1. Si dangling bond with three Si back-bonds in the near-interface region of Si(001) covered by HfSiO$_{4}$, 0.6 Å into the Si from interface 1, the upper (001) face of Si against HfSiO4, total charge 0, reaction: Si• + H2S → Si-SH + H: LC-ωPBE (remark: one path at one site in one model; the released atom ends up bonded, not free; an end point may not be fully relaxed; not checked against measurements) final-state energy relative to the isolated neutral dangling bond and gas-phase H$_{2}$S 1.01 eV